Calculated properties

| formula | space group | case | method | remark | result |
|---|---|---|---|---|---|
| Mg₂GeO₄ | #62 | Mg-on-Ge antisite (Mg_Ge) | HSE06 | - | transition level above valence band (-1/-2) 2.46 eV; transition level below conduction band (-1/-2) 3.01 eV |
| CdZn₂Se₃ | #9 | (010) slab, terminated by CdZnSe over Se, from the bulk band edges | r2SCAN+rVV10 | - | ionization energy 5.95 eV |
| Sc₂AsSe | #166 | (101̄1) slab, terminated by a half layer of Se over Sc | r²SCAN | - | work function 3.75 eV |
| Zn₀.₅Cd₀.₅GeP₂ | #122 | random mixed crystal | r²SCAN | - | formation energy -0.22 eV per atom |
| SrZrO₃ | #62 | O interstitial (Oᵢ) | r2SCAN with HSE06 band edges | - | zero phonon line (electron capture at charge -1) 2.72 eV; relaxation energy (electron capture at charge -1) 1.71 eV; mean phonon energy (electron capture at charge -1) 72 meV; lower bound on the Huang Rhys factor (electron capture at charge -1) 23.7; classical barrier to nonradiative capture (electron capture at charge -1) 0.15 eV; emission peak if radiative (electron capture at charge -1) 1.01 eV |
| cubic Sc2O3 | Ia-3 | interstitial Fe | r2SCAN with HSE06 band edges | further charges may be stable | zero phonon line (electron capture at charge +3) 3.87 eV; relaxation energy (electron capture at charge +3) 0.81 eV; mean phonon energy (electron capture at charge +3) 68 meV; lower bound on the Huang Rhys factor (electron capture at charge +3) 11.9; classical barrier to nonradiative capture (electron capture at charge +3) 2.89 eV; emission peak if radiative (electron capture at charge +3) 3.06 eV |
| MgB₄O₇ | #63 | (110) slab, terminated by BO over 3 O | r²SCAN | - | empty surface states below conduction bottom 1.69 eV; tensile surface stress averaged over directions 1.5 N/m |
| Ba₂YAlSe₅ | #2 | Se monovacancy (V_Se), site multiplicity 2, Wyckoff letter i, coordinates 0.01, 0.76, 0.51 | r2SCAN+rVV10 with HSE06 band edges | further charges may be stable | zero phonon line (hole capture at charge +1) 1.28 eV; relaxation energy (hole capture at charge +1) 1.23 eV; mean phonon energy (hole capture at charge +1) 20 meV; lower bound on the Huang Rhys factor (hole capture at charge +1) 61.4; classical barrier to nonradiative capture (hole capture at charge +1) 0.00 eV |
| β-Si₃N₄ | - | P–Si defect pair (P_Si–Si_N) | HSE06 | P_Si–Si_N(-1) can rearrange into a lower defect; P_Si–Si_N(-2) can rearrange into a lower defect; P_Si–Si_N can rearrange into a lower defect | transition level above valence band (-1/-2) 4.89 eV; transition level below conduction band (-1/-2) 0.88 eV |
| ordered Hg₀.₅Cd₀.₂₅Zn₀.₂₅S | #121 | Cd-on-Zn antisite (Cd_Zn), optimal growth conditions for forming the defect | r2SCAN with HSE06 band edges | - | formation energy with Fermi level at valence band top (charge +2) 0.31 eV; formation energy with Fermi level at valence band top (charge 0) 0.08 eV |
| C₁₆H₁₄FeN₆S₄ | #2 | (011) slab, terminated by S over C, H, HS, H, N, C, C₂H, H, N and C₄H, from the bulk band edges | HSE06 | - | electron affinity 3.51 eV |
| SbN₂F₅ | #71 | (011) slab, terminated by N over N, from the bulk band edges | HSE06 | - | ionization energy 11.89 eV |
| Sc₆Mg₃O | #166 | (101̄1) slab, terminated by a half layer of O over ScMg₂ | r²SCAN | - | tensile surface stress averaged over directions -0.1 N/m |
| Mg5Se4S | Immm | (001) surface, ending in half a plane of MgSe over Se, from the bulk band edges | HSE06 | - | electron affinity 2.90 eV |
| LaAu₂Si₂ | #139 | (001) slab, terminated by 2 Au over Si | r²SCAN | - | work function 4.20 eV |
| FeSbTe | #14 | (001) slab, terminated by SbTe over 2 Fe | r²SCAN | - | work function 4.67 eV |
| Ca₃Ga₂Ge₄O₁₄ | #5 | (100) slab, terminated by O over Ca | r²SCAN | - | outer atoms move out from slab middle (O) -0.08 Å |
| Ba₂CuO₃ | #71 | vacancy-mediated O self-diffusion, ion charge: -2, path: the easiest | r2SCAN on a learned potential's paths | - | migration barrier 1.12 eV |
| Y3ScO6 | R-3 | Mg on Sc's site, site 3a at 0 0 0 | r2SCAN with HSE06 band edges | - | unpaired electrons (charge +1) 0.00; unpaired electrons (charge 0) 1; unpaired electrons (charge -1) 0.00 |
| NbBe₁₂ | #139 | (110) slab, terminated by a half layer of Be over 2 Be and 2 Be | r²SCAN | - | work function 4.88 eV |
| Ti₄CrC₅ | #166 | (101̄10) slab, terminated by Ti₄CrC₅ over Ti₄CrC₅ | r²SCAN | - | outer atoms move out from slab middle (Ti) -0.06 Å; outer atoms move out from slab middle (Cr) -0.27 Å |
| wurtzite ZnO | #186 | Al–S defect pair (Al_Zn–S_O) | HSE06 | - | binding energy (positive if they attract) (Fermi level at mid-gap) -0.50 eV; binding energy (positive if they attract) (Fermi level at the conduction band's bottom) -0.50 eV; binding energy (positive if they attract) (between neutral defects) -0.50 eV |
| Cu2CdGeSe2S2 | Fmm2 | Ge vacancy | r2SCAN with HSE06 band edges | - | unpaired electrons (charge +2) 0.00; unpaired electrons (charge +1) 1; unpaired electrons (charge 0) 0.00; unpaired electrons (charge -1) 1; unpaired electrons (charge -3) 1 |
| PX-phase PbTiO₃ | - | H in an interstitial position (Hᵢ), optimal growth conditions for forming the defect | r2SCAN with HSE06 band edges | further charges may be stable | formation energy with Fermi level in mid gap 0.32 eV |